compound	symmetry	system	functional	remark	result	experiment
AsC2SnTa4	P-6m2, hexagonal	+2.4% biaxial strain in the (0001) plane, other dimensions held	r²SCAN-L	-	density of states within about 0.2 eV of the Fermi level 0.373 states/eV per atom	-
Nb6O16Sr	Amm2, orthorhombic	-	r²SCAN+rVV10	-	hole mass (harmonic mean over directions) 2.504 m_e	-
Ag2BiCs4P	Amm2, orthorhombic	-	r²SCAN+rVV10	-	onset of strong absorption (10 per μm) 1.925 eV; reflectance at 589 nm 33.30 %; refractive index at 589 nm 3.539; extinction coefficient at 589 nm 0.788; refractive index at 193 nm 1.085; extinction coefficient at 193 nm 1.095	-
Cu2Se3Si	Cc, monoclinic	-0.8% biaxial strain in the (010) plane	hybrid DFT (HSE06)	-	computed band gap 1.48 eV	-
O2Se	Pmc21, orthorhombic	+1.5% biaxial strain in the (100) plane	PBE0	-	computed band gap 5.94 eV	-
MoNb2O8	Cmm2, orthorhombic	+3% biaxial strain in the (001) plane	DFT (PBEsol)	-	electron effective mass 0.73 electron masses	-
NiSiY	I41md, tetragonal	-	hybrid DFT (HSE06)	-	density of states within about 0.2 eV of the Fermi level 0.495 states/eV per atom	-
VO	R-3m	started as C2/m	DFT (r2SCAN)	-	formation energy -1.84 eV per atom	VO (face-centred cubic, NaCl type, Fm-3m): formation enthalpy -432 kJ/mol, or -2.24 eV/atom (298 K)
Ca3MgMo4O16	C2, monoclinic	+4.5% shear strain between [001] and [010]	DFT (PBEsol)	doubtful	electron effective mass 7.19 electron masses	-
Al5CoNi2	Imm2, orthorhombic	-	BEEF-vdW	-	formation energy -0.38 eV per atom	-
GdO12Sc4Y3	Pm, monoclinic	-	hybrid DFT (HSE06)	-	electron effective mass 1.86 electron masses	-
MoW2Ge	Ama2	-	mBEEF	-	density of states within about 0.2 eV of the Fermi level 0.467 states/eV per atom	-